First-principles data

We ran PBEsol on a neutral Zn vacancy (6-fold site) in MgCu6Zn6 (P6/mmm) (39-atom cell, from the pure elements) and found that its defect formation energy is 1.22 eV.
When a neutral v(Si) center (site 7 of 14) in ordered Sn₀.₀₆₂₅Ge₀.₀₆₂₅Si₀.₈₇₅ (R3m, #160) (vs. pure elements, 48 atoms/cell) is calculated with PET-OMat-S (machine-learned potential), the defect formation energy is 3.55 eV.
When a neutral As vacancy (site 2 of 5) in In3Ga3PAs5 (Pm) (24-atom cell, from the pure elements) is calculated with r2SCAN, the defect formation energy is 3.31 eV.
When a neutral v(P) center in CaCsP (P4/nmm, #129) (vs. pure elements, 48 atoms/cell) is calculated with HSE06 (remark: doubtful: it includes the strain energy of another functional's geometry), the defect formation energy is 4.05 eV.
We ran r2SCAN on a neutral v(Sr) center in Al₃AuSr₂Zn₄ (P-4m2, #115) (vs. pure elements, 40 atoms/cell) and found that its defect formation energy is 3.00 eV.
We ran rVV10 on a neutral Seᵢ center in Br₂Se₂Zr (C2/m, #12) (vs. pure elements, 30 atoms/cell) and found that its defect formation energy is 1.00 eV.
When a neutral v(S) center (next to 2 Cu) in Ba₂Cu₂HfS₅ (C2/m, #12) (vs. pure elements, 30 atoms/cell) is calculated with r2SCAN+D3(BJ), the defect formation energy is 3.99 eV.
We ran r2SCAN on a neutral v(In) center (next to 4 P) in In₅N₂P₂Sb (I-4m2, #119) (vs. pure elements, 30 atoms/cell) and found that its defect formation energy is 3.09 eV.
We ran r2SCAN on a neutral v(Sc) center (16-fold site) in Cu₇Sc₃Zn₂ (C2/m, #12) (vs. pure elements, 36 atoms/cell) and found that its defect formation energy is 2.35 eV.
We ran PBEsol on a neutral Hᵢ center in CaF₈HfLi₂ (I-4, #82) (vs. pure elements, 24 atoms/cell) and found that its defect formation energy is 2.69 eV.
We ran PBEsol on a neutral Co(Ni) center in Co₂NiTa (P4/mmm, #123) (vs. pure elements, 32 atoms/cell) and found that its defect formation energy is 0.17 eV.
We ran r2SCAN on a neutral B interstitial in Ti5Se8 (C2/m) (26-atom cell, Se-rich) and found that its defect formation energy is 2.48 eV.
When a neutral W-on-Se antisite (site 3 of 7) in W2Re2SSe7 (P1) (24-atom cell, from the pure elements) is calculated with rVV10, the defect formation energy is 4.43 eV.
We ran SOGGA on a neutral Oᵢ center in AgAs₄Cu₃La₂ (P-4m2, #115) (vs. pure elements, 30 atoms/cell) (remark: doubtful: it includes the strain energy of another functional's geometry) and found that its defect formation energy is -2.23 eV.
We ran MACE-MPA-0 (machine-learned potential) on a neutral v(Lu) center in CaLu₂O₄ (Fd-3m, #227) (vs. pure elements, 28 atoms/cell) and found that its defect formation energy is 12.69 eV.
When a neutral Biᵢ center in BiCa₂Sb (R3m, #160) (vs. pure elements, 32 atoms/cell) is calculated with optB88-vdW (remark: doubtful: it includes the strain energy of another functional's geometry), the defect formation energy is 0.82 eV.
When a neutral Ir(Ta) center in ordered Ta₀.₅Nb₂.₅Ir (P-4m2, #115) (vs. pure elements, 32 atoms/cell) is calculated with r2SCAN+SOC (remark: doubtful: it includes the strain energy of another functional's geometry), the defect formation energy is 0.17 eV.
When a neutral v(Au) center (next to 6 Ag, 3 Au and 3 Sn) in Ag₄Au₃Sn₂ (C2/m, #12) (vs. pure elements, 36 atoms/cell) is calculated with r2SCAN+rVV10 (remark: doubtful: it includes the strain energy of another functional's geometry), the defect formation energy is 0.59 eV.
We ran SevenNet-l3i5 (machine-learned potential) on a neutral Rbᵢ center in F₆HgNaRb (P312, #149) (vs. pure elements, 27 atoms/cell) and found that its defect formation energy is -5.23 eV.
When a neutral Mg(Zn) center (site 1 of 3) in ordered Mg₀.₁₂₅Zn₀.₈₇₅S (P3m1, #156) (vs. pure elements, 32 atoms/cell) is calculated with PET-MAD-S 1.6+D3(BJ) (machine-learned potential), the defect formation energy is -1.22 eV.
When a neutral Zn(Mg) center in ordered Mg₀.₂₅Cd₀.₅Zn₀.₂₅S (I-4, #82) (vs. pure elements, 32 atoms/cell) is calculated with LDA (remark: doubtful: it includes the strain energy of another functional's geometry), the defect formation energy is 1.52 eV.
When a neutral v(Sr) center in As₂CoRuSr (I-4m2, #119) (vs. pure elements, 25 atoms/cell) is calculated with PET-OMat-S (machine-learned potential), the defect formation energy is 2.13 eV.
We ran r2SCAN+SOC on a neutral v(Al) center in Al₃Ca₂Rh (R-3m, #166) (vs. pure elements, 24 atoms/cell) and found that its defect formation energy is 1.72 eV.
We ran r2SCAN on a neutral Ba vacancy (site 2 of 3) in Ba3LaS4 (P2/c) (32-atom cell, from the pure elements) and found that its defect formation energy is 2.26 eV.
We ran MS-PBEl on a neutral v(Se) center (site 2 of 3) in ordered PtS₀.₄Se₀.₆Te (P3m1, #156) (vs. pure elements, 60 atoms/cell) (remark: doubtful: it includes the strain energy of another functional's geometry) and found that its defect formation energy is 1.49 eV.
We ran HSE06 on a neutral v(Hf) center (site 1 of 2) in Hf₂Se₃ (P2₁/m, #11) (30-atom supercell, Se-rich conditions) (remark: doubtful: it includes the strain energy of another functional's geometry) and found that its defect formation energy is -1.61 eV.
We ran PET-OMat-S (machine-learned potential) on a neutral v(Si) center (site 3 of 6) in CSi₅ (P-4m2, #115) (48-atom supercell, C-rich conditions) and found that its defect formation energy is 2.28 eV.
When a neutral Pt-on-In antisite in Pt6AgIn (P4/mmm) (32-atom cell, from the pure elements) is calculated with HSE06 (remark: doubtful: it includes the strain energy of another functional's geometry), the defect formation energy is 1.86 eV.
When a neutral V vacancy in VAu3 (I4/mmm) (32-atom cell, Au-rich) is calculated with SevenNet-l3i5 (machine-learned potential) (remark: doubtful: it relaxed to a cell whose proportions differ from the given one's by over 8%), the defect formation energy is 0.37 eV.
We ran PET-OMat-S (machine-learned potential) on a neutral v(Al) center (site 3 of 3) in Al₅Co₆Ta (Cmmm, #65) (vs. pure elements, 36 atoms/cell) and found that its defect formation energy is 2.71 eV.
When a neutral C interstitial in Hf4Nb2Al3C3 (C2/c) (24-atom cell, from the pure elements) is calculated with MACE-MPA-0 (machine-learned potential) (remark: doubtful: the cell, or its vacuum, may be too small for this result), the defect formation energy is 0.72 eV.
We ran r2SCAN+rVV10 on a neutral O interstitial in Cs2InCrBr6 (Fm-3m) (30-atom cell, from the pure elements) (remark: not the ground state; doubtful: it includes the strain energy of another functional's geometry) and found that its defect formation energy is -0.82 eV.